formula; symmetry; case; functional; static permittivity, as AMSET was given it; polar phonon's effective energy [meV]
Li2Rh2Se3S; P3m1; temperature: 300, bands: hse06, carriers: holes, doping: 19; phonons at Γ and the response to a field (r²SCAN); 19.1; 37
InSe2Tl; P6_3/mmc, No. 194; temperature: 600, carriers: electrons, doping: 19; phonons at Γ and the response to a field (r²SCAN+rVV10); 31.0; 19
HSY; P-6m2, No. 187; temperature: 300, bands: hse06, carriers: holes, doping: 19; phonons at Γ and the response to a field (r²SCAN); 13.1; 50
AsGa2InTe3; Cm, No. 8; temperature: 300, bands: hse06, carriers: holes, doping: 19; phonons at Γ and the response to a field (r²SCAN+rVV10); 13.7; 22
BaMg2Sb2; P-3m1; temperature: 600, carriers: holes, doping: 19; phonons at Γ and the response to a field (r²SCAN+rVV10); 14.3; 21
Be2S3Zn; Cmc2_1, No. 36; -; phonons at Γ and the response to a field (r²SCAN); 7.7; 53
LiRhS2; R-3m, No. 166; temperature: 300, bands: hse06, carriers: holes, doping: 19; phonons at Γ and the response to a field (r²SCAN); 28.9; 35
HgLi2SnTe4; I-42m, No. 121; -; phonons at Γ and the response to a field (r²SCAN+rVV10); 12.7; 11
BeICl; I212121; temperature: 300, bands: hse06, carriers: holes, doping: 19; phonons at Γ and the response to a field (r²SCAN); 4.9; 56
Mg2GeO4; Fd-3m; temperature: 300, bands: hse06, carriers: electrons, doping: 19; phonons at Γ and the response to a field (r²SCAN); 8.0; 83
GePtTe; Pca2_1, No. 29; temperature: 600, bands: hse06, carriers: holes, doping: 19; phonons at Γ and the response to a field (r²SCAN+rVV10); 30.8; 24
AuBiCs2; Cmcm, No. 63; temperature: 600, carriers: electrons, doping: 19; phonons at Γ and the response to a field (r²SCAN+rVV10); 11.5; 8
GeHKSn; P3m1, No. 156; temperature: 300, bands: hse06, carriers: electrons, doping: 19; phonons at Γ and the response to a field (r²SCAN); 11.9; 23
AgCl5Li4; I4/mmm, No. 139; temperature: 300, carriers: electrons, doping: 19; phonons at Γ and the response to a field (r²SCAN+rVV10); 17.7; 36
P4Th3; I-43d, No. 220; -; phonons at Γ and the response to a field (r²SCAN); 34.5; 36
SrS2; I4/mcm; temperature: 300, carriers: holes, doping: 19; phonons at Γ and the response to a field (r²SCAN+rVV10); 9.1; 29
CdGeS4Zn; I-4, No. 82; -; phonons at Γ and the response to a field (r²SCAN); 9.0; 31
Lu4C3; I-43d; temperature: 600, bands: hse06, carriers: electrons, doping: 19; phonons at Γ and the response to a field (r²SCAN); 63.7; 39
Na2S2Zn; Ibam, No. 72; temperature: 300, bands: hse06, carriers: holes, doping: 19; phonons at Γ and the response to a field (r²SCAN); 10.9; 33
pyrite-type MgSe2; Pa-3; temperature: 300, carriers: holes, doping: 19; phonons at Γ and the response to a field (r²SCAN+rVV10); 9.9; 37
orthorhombic Bi2Se3; -; temperature: 300, bands: hse06, carriers: electrons, doping: 19; phonons at Γ and the response to a field (r²SCAN+D4); 66.5; 17
Sr2ZnN2; I4/mmm; temperature: 300, bands: hse06, carriers: holes, doping: 19; phonons at Γ and the response to a field (r²SCAN+rVV10); 14.9; 44
AsNaTe2; R-3m, No. 166; temperature: 300, carriers: holes, doping: 19; phonons at Γ and the response to a field (r²SCAN+rVV10); 93.2; 22
Li2MgS2; P-3m1, No. 164; temperature: 300, bands: hse06, carriers: holes, doping: 19; phonons at Γ and the response to a field (r²SCAN); 10.7; 49
GeI2Sc2; R-3m, No. 166; -; phonons at Γ and the response to a field (r²SCAN+rVV10); 20.2; 31
Mg6N2PSb; P4/mmm, No. 123; temperature: 300, carriers: holes, doping: 19; phonons at Γ and the response to a field (r²SCAN+rVV10); 33.9; 40
Cl2NbS2; C2/m, No. 12; temperature: 300, bands: hse06, carriers: electrons, doping: 19; phonons at Γ and the response to a field (r²SCAN+rVV10); 6.4; 34
AgTe2Y; P-3m1, No. 164; temperature: 300, carriers: holes, doping: 19; phonons at Γ and the response to a field (r²SCAN+rVV10); 22.2; 17
SrHgO2; R-3m; temperature: 300, bands: hse06, carriers: holes, doping: 19; phonons at Γ and the response to a field (r²SCAN); 6.9; 40
BaPbTi2O6; P4mm; temperature: 300, bands: hse06, carriers: holes, doping: 19; phonons at Γ and the response to a field (r²SCAN); 115.5; 65
Bi2S3; P6_3mc, No. 186; temperature: 300, bands: hse06, carriers: electrons, doping: 19; phonons at Γ and the response to a field (r²SCAN+D4); 55.1; 32
Al2H18InLa3; P-3, No. 147; temperature: 300, bands: hse06, carriers: holes, doping: 19; phonons at Γ and the response to a field (r²SCAN); 19.3; 81